DFT results

compound & system & functional & remark & result \\
\hline
Co diffusion along the coincidence interface of Cu(111) with N-terminated wurtzite AlN(000-1) & matched at 13:9 surface cells, rotated by 13.9°, AlN strained by -2.2% and -2.2% & DFT-r2SCAN & this method missed its lab check; an idealized interface; may depend on the cell's width; the cell's two interfaces act on each other across the thin layer & migration barrier of the Co interstitial or interstitialcy (along [-101]) 0.81 eV; migration barrier of the Co interstitial or interstitialcy (along [1-21]) 0.81 eV \\
Co diffusion along the coincidence interface of Cu(111) with O-terminated α-quartz SiO2(0001) & matched at 4:1 surface cells, rotated by 0°, SiO2 strained by 2.8% and 2.8% & DFT-r2SCAN & this method missed its lab check; an idealized interface; may depend on the cell's width & migration barrier of the Co interstitial or interstitialcy (along [-101]) 0.58 eV \\